DFT results

According to HSE12, Au substituting for V in ZnV2O4 in I41/amd (1 in 8) (remark: not the ground state) has a total spin magnetic moment of the cell of 12 μ_B and a largest local magnetic moment (spin contribution) of 1.663 μ_B.
At the DFT-LDA level, a neutral Hg vacancy (site 1 of 2) in Cd2HgSeTe2 in P3m1 (36-atom cell) (remark: doubtful) shows a total spin magnetic moment of the cell of 0.001 μ_B.